## oxygen vacancy (V_O) in the vicinity of the Si4O5N2/Si(001) interface, 4.7 Å into the amorphous Si4O5N2 from interface 1, total charge 0, reaction: among the atoms of Si-Si + HF, a step that breaks F-H and forms Si-H and Si-F
HISS results
remark: one path at one site in one model; the start is hardly a minimum; the reactants have a lower arrangement; not checked against measurements
formation energy of the initial state from the neutral site and gas-phase HF: 0.42 eV

## a regular Al-O bond near the interface of Al2O3 on GaN(0001), 1.1 Å into the amorphous Al2O3 from interface 2, the N face, (000-1), of GaN against Al2O3, total charge 0, reaction: among the atoms of Al-O + HF, a step that breaks Al-O and O-H and forms Al-O and O-H
HISS results
remark: one path at one site in one model; not checked against measurements
formation energy of the initial state from the neutral site and gas-phase HF: -0.20 eV
energy of the final state with respect to the neutral site plus free HF: 0.23 eV

## an O vacancy near the interface of nitrided SiO2 on the polar faces of 4H-SiC, 2.1 Å into the amorphous SiO2 from interface 1, the Si face, (0001), of 4H-SiC against nitrided SiO2, total charge 0, reaction: Si-Si + HF → Si-F + H-Si
HISS results
remark: one path at one site in one model; an end point may not be fully relaxed; not checked against measurements
formation energy of the initial state from the neutral site and gas-phase HF: -0.28 eV
E_TS − E(site⁰) − E(HF, gas): 0.78 eV
energy of the final state with respect to the neutral site plus free HF: -2.89 eV

## an O vacancy near the interface of amorphous Al2O3 on amorphous SiO2, 0.9 Å into the amorphous SiO2 from interface 1, total charge 0, reaction: Si-Si + HF → Si-F + H-Si
r2SCAN+rVV10 results
remark: one path at one site in one model; not checked against measurements
formation energy of the initial state from the neutral site and gas-phase HF: -0.50 eV
E_TS − E(site⁰) − E(HF, gas): 1.31 eV
energy of the final state with respect to the neutral site plus free HF: -0.54 eV

## regular Si-O bond near the interface of HfO2/SiO2 on Si(110), 1.0 Å into the amorphous SiO2 from interface 1, the upper (110) face of Si against SiO2, total charge 0, reaction: among the atoms of Si-O + HF, a step that breaks O-H and F-H and forms O-H, Si-F, O-Hf and Si-F
RPBE results
remark: one path at one site in one model; not checked against measurements
formation energy of the initial state from the neutral site and gas-phase HF: 0.50 eV
energy of the final state with respect to the neutral site plus free HF: 0.98 eV